DFT results

Formula  Symmetry  Case  Method  ΔE_f [eV per atom]
intermetallic TiTaNi₄  F4̄3m, no. 216  -  DFT (PBE)  -0.30
Ag₃AsSe₄  I4̄2m, no. 121  -  DFT (PBE)  -0.07
TaNbAl6  C2  -  MACE-MPA-0 (machine-learned potential)  -0.39
ZrSiC2  P63mc  -  AM05  0.04
Re₃SSe₅  -  atomically thin sheet  PET-OMat-S (machine-learned potential)  -0.22
cesium cadmium arsenide Cs₅Cd₂As₃  I4/mmm, no. 139  -  PET-OMat-S (machine-learned potential)  -0.16
yttrium gallium aluminum nitride YGa₂AlN₄  P4̄2m, no. 111  -  PET-OMat-S (machine-learned potential)  -0.85
intermetallic ScNi₅  P6/mmm, no. 191  -  SevenNet-l3i5 (machine-learned potential)  -0.30